| crystal | space group | theory | result |
|---|---|---|---|
| Ag2H2F5 | C2/m | r2SCAN shifted to the HSE06 gap | long-wavelength index of refraction 2.97; clamped-ion dielectric permittivity ε(∞) 8.81; birefringence Δn at long wavelengths 2.476; birefringence at a wavelength of 589 nm 1.148; photon energy at which the direct absorption coefficient reaches 1 μm⁻¹ 0.74 eV; calculated E_onset − E_g 0.17 eV |
| BaCuScSe3 (barium copper scandium selenide) | P2_1/m | HSE06 hybrid DFT | calculated band gap 1.24 eV |
| Zr3PtO (zirconium platinum oxide) | Cmcm | r2SCAN meta-GGA | reflectance at 450 nm 53 %; reflectance at 550 nm 57 %; reflectance at 633 nm 55 %; reflectance at 650 nm 56 % |
| Ce6Pa4O19 | Cm | r2SCAN meta-GGA | N(E_F) 0.55 per eV per atom |
| CsF4 (cesium fluoride) | P2_1/c | r2SCAN + SOC | valence-band spin splitting Δ_v 0.00 meV; valence-band spin-splitting constant 0.00 eV Å; conduction-electron spin splitting 0.00 meV; linear spin-splitting coefficient of the conduction band 0.00 eV Å |
| Li2Tl3NpSe6 (lithium thallium neptunium selenide) | C2/m | r2SCAN+rVV10 | electron occupation of the 4p subshell per selenium atom 4.5; occupied Se 4p band center relative to the Fermi level -2.07 eV |
| C38-type AlMnGe | - | r2SCAN meta-GGA | principal EFG component V_zz at the Mn site 1.24 ×10²¹ V/m²; η_Q(Mn) 0.00; magnitude of e²qQ/h at the Mn site 9.86 MHz; highest Mn NQR frequency 2.96 MHz; principal EFG component V_zz at the Al site -2.40 ×10²¹ V/m²; η_Q(Al) 0.00 |
| ScMn4P2 (scandium manganese phosphide) | P4_2/mnm | r2SCAN meta-GGA | ρλ along the worst axis 37.5 ×10⁻¹⁶ Ω m² |